r2SCAN gives NiIr2Pd [R-3m] an unscreened plasma energy of the conduction electrons of 7.22 eV, a lowest of the three principal unscreened plasma energies of 6.50 eV, a plasmonic quality factor −ε1/ε2 at 633 nm of 1.0, an opaque-surface solar absorptance α_sol of 20 %, a VLT (10 nm film) of 16 % and a bandwidth of hyperbolic dispersion of 0.00 eV.